1T-TiSe₂
functional: r²SCAN+rVV10
interlayer slip barrier per unit area: 3.14 meV/Å²
interlayer sliding barrier (at the harder gap if there are two): 3.14 meV/Å²